Simulation summary

SOGGA gives Bi2AsSe2 [C2/m] (remark: doubtful: it includes the strain energy of another functional's geometry) a formation energy from the elements of -0.21 eV per atom.
SevenNet-l3i5 (machine-learned potential) predicts that CsInI3 [R-3] has a formation energy from the elements of -1.06 eV per atom.
RPA@PBEsol gives Co6N [P-31m] (ferromagnetically ordered) (remark: doubtful: it includes the strain energy of another functional's geometry) a formation energy from the elements of 0.14 eV per atom.
r²SCAN+rVV10 gives CaCrH6 [R-3] a formation energy from the elements of -0.01 eV per atom.